DFT-PBEsol run on LaPd2GeSi (space group I4mm) finished: density of states within about 0.2 eV of the Fermi energy = 0.549 states/eV per atom, Hill shear modulus = 51.42 GPa, E_Hill = 135.7 GPa, second-order elastic constant C11 = 192.0 GPa, second-order elastic constant C12 = 70.55 GPa, second-order elastic constant C13 = 104.7 GPa
DFT-PBEsol run on ordered Cs₀.₂K₀.₄Rb₀.₄F (space group C2/m) finished: static dielectric constant ε0 = 8
DFT-PBEsol run on CrCu₅ (space group Cmmm) (remark: not the ground state) finished: density of states within about 0.2 eV of the Fermi energy = 0.501 states/eV per atom, spin polarization near the Fermi level = 4.95 %, Hill shear modulus = 56.81 GPa, E_Hill = 151.8 GPa, largest on-site spin moment = 3.090 Bohr magnetons, VRH Poisson's ratio = 0.336
DFT-PBEsol run on Mg2Si2P3As (space group C2) (remark: doubtful) finished: static dielectric constant ε0 = 12
DFT-r2SCAN run on ZrHf₂B₆ (space group P6/mmm) finished: bulk resistivity at room temperature = 5 μΩ cm
AM05 run on LiTlZrF₆ (space group P312), ε_biax = +1.5% in the (0001) plane finished: calculated Eg = 5.6 eV
PBEsol0 run on Ba4N2FCl (space group R-3m) finished: lowest ω_opt(Γ) (< 0 if imaginary) = 27.95 1/cm
PET-OMAD-S+D3(BJ) (machine-learned potential) run on Au2Al2SSe3 (space group C2) finished: formation enthalpy = -0.4 eV/atom
DFT (LDA) run on MgTaN2 (space group I41/amd) finished: volume = 10 Å^3/atom
PET-OMat-S (machine-learned potential) run on chalcopyrite AgGaTe₂, ε_biax = +3% in the (110) plane (remark: without LO-TO splitting) finished: highest-frequency Γ mode without LO–TO splitting = 182 1/cm
SevenNet-0 (machine-learned potential) run on ScMnCo₄ (space group F4̄3m) finished: bulk modulus B0 = 151 GPa
TASK run on α-GeTe finished: calculated Eg = 0.4 eV [experiment: optical gap = 0.8 eV (crystalline, approximate absorption edge, probably Burstein-shifted above the true gap)]
DFT (LDA) run on WOF₃ (space group Cmcm) finished: density of states within about 0.2 eV of the Fermi energy = 0.835 states/eV per atom
PET-MAD-S 1.6 (machine-learned potential) run on KLaGeF₆ (space group P3) finished: second-order elastic constant C44 = 17.46 GPa, VRH Poisson's ratio = 0.271, polycrystalline longitudinal sound velocity = 4.061 km s⁻¹, S-wave velocity of the polycrystalline material = 2.275 km s⁻¹, elastic Debye temperature θD = 302.3 K
DFT-PBEsol run on ScHfTi₂P₂ (space group I4mm) finished: lowest ω_opt(Γ) (< 0 if imaginary) = 144.3 1/cm, phonon-limited basal-plane resistivity at room temperature = 24.04 μΩ cm, phonon-limited resistivity along the c axis at room temperature = 58.80 μΩ cm, EPC constant λ = 0.430, mean free path of electrons at room temperature = 4.939 nm
DFT-PBEsol run on MgHfN₂ (space group R3̄m), pressurized to 5 GPa (remark: without LO-TO splitting) finished: highest-frequency Γ mode without LO–TO splitting = 663 1/cm